{"formula": "H₃PO₄-assisted Si-N hydrolysis step in aqueous etching of SiCN (modeled by the Si(NH₂)₃-N(CH₃)SiH₃ cluster)", "case": "associative pathway, 3 additional explicit waters, etchant concentration 1 mol/L", "xc": "ωB97M-V/SMD//B3LYP-D4", "remark": "this method missed its lab check", "Gibbs energy of the eighth intermediate relative to the separated reactants (adduct, 25 °C) [kJ/mol]": -38.6, "relative free energy of the product complex (PC) at 25 °C, with the sum of the isolated reactants set to zero [kJ mol⁻¹]": -88.5}
{"formula": "the reaction 1.321 NbSi2(s) + NbI5(g) → 0.4643 Nb5Si3(s) + 5/4 SiI4(g)", "xc": "rev-vdW-DF2", "remark": "this method missed its lab check, putting depositions too far uphill", "reaction energy (electronic) [eV]": -0.12, "ΔG_rxn (200 °C, each gas at 1 bar) [eV]": -0.29, "ΔG_rxn (300 °C, each gas at 1 bar) [eV]": -0.32, "ΔG_rxn (400 °C, each gas at 1 bar) [eV]": -0.35}
{"formula": "SiBrN(CH₃)₂ on the Si-terminated (10-12) surface of TaSi₂", "xc": "rev-vdW-DF2", "remark": "this method missed its lab check", "formation energy referenced to gas-phase CH₄, NH₃, SiH₄, HBr and H₂ [eV]": -0.84}
{"formula": "the gas-phase dissociation InMe2(NCO)⁻ → InMe2⁻ + NCO", "xc": "ωB97M-V//ωB97X-D3(BJ)", "remark": "not checked against measurements", "D(0 K) [eV]": 3.91}
{"formula": "amorphous Ga-Zn-O with Ga:Zn = 1:5", "case": "Zn atom (bonded to 4 O; 2.45 Å from the defect) at interstitial H (charge +1; as a hydroxyl; nearest metals Zn at 2.4 Å, Zn at 2.4 Å, Zn at 2.6 Å, Zn at 2.8 Å and Zn at 2.8 Å)", "xc": "r2SCAN", "remark": "such values missed their lab check; a learned potential made the glass; includes a lasting rearrangement of the glass", "⁶⁷Zn C_Q [MHz]": -18.6, "electric-field-gradient (EFG) asymmetry η": 0.86}
{"formula": "diamond cubic Si", "case": "rhenium at a substitutional site (ReSi), q = -1, n_def = 1 × 10²⁰ cm⁻³, no scattering by free carriers", "xc": "PBEsol (partly with r2SCAN force constants) + T-matrix and Boltzmann transport", "remark": "the same calculation in r2SCAN missed its lab check on dopants that give free carriers; from a small supercell, whose images affect the defect strongly", "phonon thermal conductivity at 300 K with mean free paths limited to 20 nm by boundary scattering [W/mK]": 11.4, "phonon thermal conductivity at 300 K with mean free paths limited to 100 nm by boundary scattering [W/mK]": 20.3, "phonon thermal conductivity at 300 K with mean free paths limited to 1000 nm by boundary scattering [W/mK]": 28.7}
{"formula": "monoclinic HfO2", "sg": "P21/c", "case": "Ca on Hf's site, net spin 1 μB at charge -1 and 0 μB at charge -2", "xc": "HISS", "remark": "one charge is never the lowest (negative U); the host also self-traps holes; from an extrapolated curve; such barriers missed their lab check, and real ones can be far lower", "classical barrier to hole trapping by the defect in charge state -2, from configuration-coordinate curves [eV]": 0.00, "E_b (Marcus), hole capture, q = -2 [eV]": 0.00}
{"formula": "CH₂NH₂ adsorbed on the Si-terminated HfSi(210) surface (b < c < a)", "xc": "rev-vdW-DF2", "shortest C-Hf distance (adsorbate C, surface Hf) [Å]": 2.51, "shortest N-Hf distance (adsorbate N, surface Hf) [Å]": 2.26, "longest C-H bond length in the adsorbate [Å]": 1.10, "r(C–N) within the adsorbate [Å]": 1.48, "r(N–H) within the adsorbate [Å]": 1.02}
{"formula": "the reaction CH3C(CH2)NC(CH3)NC(CH2)CH3* → CH3C(CH2)NC(CH3)NC(CH2)CH2* + H* on Ni-terminated δ-Ni2Si(100) (axes b < a < c)", "xc": "harmonic transition-state theory on r2SCAN+rVV10//rev-vdW-DF2", "remark": "the same calculation in rev-vdW-DF2 missed its lab check on barriers", "log10(k_f/s⁻¹) at 200 °C": 5.4, "log10(k_f/s⁻¹) at 300 °C": 6.6, "log10(k_f/s⁻¹) at 400 °C": 7.5, "log₁₀(k_−1/s⁻¹), reverse step, per site with θ = 1 for each reacting adsorbate, T = 300 °C": 7.8}
{"formula": "a-In–Ga–Zn–O with cation ratio In:Ga:Zn = 3:1:2", "case": "96 O atoms, defect-free, melt-quenched sample 2", "xc": "r2SCAN", "remark": "not checked against measurements; a learned potential made the glass", "mean O 1s core-level binding-energy shift in the initial-state approximation for the 15 sites coordinated by 3 In and 1 Zn, referenced to the mean of all O sites [eV]": 0.05, "site-averaged O 1s binding energy shift ΔE_B neglecting final-state effects for the 5 atoms with a first coordination shell of 4 In, relative to the overall O average [eV]": 0.05, "mean initial-state O 1s BE shift from the all-site mean for the 3 sites with 1 In, 2 Ga and 1 Zn nearest neighbours [eV]": 0.22, "mean initial-state O 1s BE shift from the all-site mean for the 5 sites with 1 In, 1 Ga and 1 Zn nearest neighbours [eV]": -0.27, "mean initial-state O 1s BE shift from the all-site mean for the 7 sites with 1 In, 1 Ga and 2 Zn nearest neighbours [eV]": 0.16, "mean O 1s core-level binding-energy shift in the initial-state approximation for the 4 sites coordinated by 1 In and 3 Zn, referenced to the mean of all O sites [eV]": 0.12}
{"formula": "e + GeF₄(PH₃) → F + GeF₃(PH₃)+ + 2e (dissociative ionization, gas phase)", "xc": "PBE0-D3(BJ)//ωB97X-D3(BJ)", "remark": "not checked against measurements", "0 K thermochemical threshold energy [eV]": 12.04}
{"formula": "wz-AlN with a cation-site Ga concentration of 66.7%", "case": "zero stress, one Ga₃₂Al₁₆N₄₈ special quasirandom structure (SQS), single-domain", "xc": "PBEsol", "remark": "the same calculation in r2SCAN+rVV10 missed its lab check", "piezoelectric coefficient d33 [pm/V]": 3.4, "piezoelectric coefficient d31 [pm/V]": -1.7, "piezoelectric coefficient d15 [pm/V]": -3.4, "clamped-film piezoelectric coefficient d33,f along c [pm/V]": 2.52}
{"formula": "dissociation of SiCl₃⁻ into SiCl₂⁻ and Cl in the gas phase", "xc": "ωB97M-V//ωB97X-D3(BJ)", "remark": "not checked against measurements", "D(0 K) [eV]": 4.65}
{"formula": "elementary step CCHCHCHC* → CHCHCHC* + C* on C54-TiSi₂(131) with Si/Ti termination (indexed with a < b < c)", "xc": "rev-vdW-DF2", "remark": "not checked against measurements; the surface itself rearranges", "reaction energy for separately adsorbed reactants and products [eV]": 0.32}
{"formula": "amorphous In-Ga-Zn oxide (In:Ga:Zn = 1:1:4)", "case": "metal with a share of the trapped electrons at an O vacancy holding one H (charge -1; with two electrons trapped on metals)", "xc": "r2SCAN ΔSCF", "remark": "not checked against measurements; a learned potential made the glass; without the cell's charged background, about 0.2 eV higher per unit of positive charge; most sites may ionize in a larger cell; some sites include a lasting rearrangement of the glass; most sites are probably less stable than at charge +1", "avg. ΔBE(Zn 2p) (3 sites bonded to 2 O, vs. mean Zn BE of the defect-free film) [eV]": 0.15, "avg. ΔBE(Zn 2p) (6 sites bonded to 3 O, vs. mean Zn BE of the defect-free film) [eV]": -0.03}
{"formula": "ordered Hf₀.₅Zr₀.₅O₂", "sg": "Pc", "case": "iron replacing hafnium (FeHf), polar orthorhombic phase, Hf and Zr in alternate (001) planes, charge +2, spin 2, about C1 symmetry, nucleus: O with 1 Fe at 1.85 Å, 2 Zr at 2.19 to 2.65 Å and 1 Hf at 2.35 Å, 1.85 Å from the atom with the most spin", "xc": "HSE06", "remark": "a lower, rearranged state exists; the ground state is unsure", "oxygen-17 hyperfine interaction tensor eigenvalue closest to zero [MHz]": -7.71, "intermediate-magnitude principal value of the ¹⁷O hyperfine tensor [MHz]": 8.48, "¹⁷O HFC principal value A_ii (greatest in magnitude) [MHz]": -10.3, "core contribution to the ¹⁷O Fermi contact term [MHz]": -0.17}
{"formula": "gaseous BH2(NMe2)", "case": "name: (dimethylamino)borane", "xc": "ωB97M-V//ωB97X-D3(BJ)", "cation energy change on optimisation from the neutral molecule's geometry [eV]": -0.36}
{"formula": "gas-phase ion-pair dissociation e⁻ + NbF₅(NH₃) → NbF₄(NH₃)⁺ + F⁻ + e⁻", "xc": "r2SCAN-D4//ωB97X-D3(BJ)", "remark": "not checked against measurements", "0 K thermochemical threshold energy [eV]": 9.32}
{"formula": "MoO(NH₃)* → MoO* + NH₃* on the Mo/N-terminated β-Mo₂N(001) surface", "xc": "rev-vdW-DF2", "remark": "this method missed its lab check", "activation energy (E_a) relative to the adsorbed reactant state [eV]": 1.09}
{"formula": "perovskite SrTiO3 with 3 Y for Sr and 3 Al for Ti in 8 formula units", "case": "one quasi-random cell, stress-free", "xc": "PBEsol", "remark": "not checked against measurements", "energy with respect to 0.625 SrTiO₃ + 0.375 YAlO₃ in their perovskite phases [meV per formula unit]": 171.9}
{"formula": "α-quartz SiO2", "sg": "P3221", "case": "Re on Si's site, charge -1, spin 2, about C2 symmetry", "xc": "PBEsol on HSE06 geometries", "remark": "the ground state is unsure", "combined contribution of all oxygen atoms to the net spin magnetisation [electrons]": 0.91, "combined contribution of all rhenium atoms to the net spin magnetisation [electrons]": 3.02, "combined contribution of all silicon atoms to the net spin magnetisation [electrons]": 0.07}
{"formula": "bare Ir(111)", "case": "W atom (in C4O4W; bonded to 4 C, and to 3 Ir of the surface) of reacted W(CO)6 (split into C4O4W (on Ir) and 2 × CO (on Ir)), coverage 0.98 per nm²", "xc": "r2SCAN ΔSCF on r2SCAN+rVV10 geometries", "remark": "its lab check passed, but had no case like this; its calibration, in a metal, may not carry over; other products may be lower; less sure for a transition metal in a compound", "Fermi-referenced W 4f7/2 XPS binding energy calibrated to a single measured peak [eV]": 30.99}
{"formula": "intermediate of the gas-phase reaction HN(CH3)2 + Si(OH)3(Si(OH)3) → SiH(OH)3 + Si(OH)3(N(CH3)2)", "case": "singlet, whose only reacting bonds are the old H-N and the new Si-N; second reactant: a molecular model of an oxygen vacancy, which is an Si-Si bond; surface modeled: silica", "xc": "ωB97X-D3(BJ)", "silicon–nitrogen distance for the bond that the reaction forms [Å]": 1.83, "Mayer bond order of the Si–N bond formed in the reaction": 0.81}
{"formula": "gaseous GaH3(OMe2)", "case": "name: (dimethyl ether)trihydridogallium", "xc": "ωB97M-V//ωB97X-D3(BJ)", "remark": "the ion is at best metastable", "Ga(4p) character of the attached electron's orbital after anion fragmentation [%]": 81, "Ga(4s) character of the attached electron's orbital after anion fragmentation [%]": 9, "H(1s) character of the attached electron's orbital after anion fragmentation [%]": 7, "square root of the mean-square radius of the fragmented anion's excess-electron orbital [Å]": 2.2}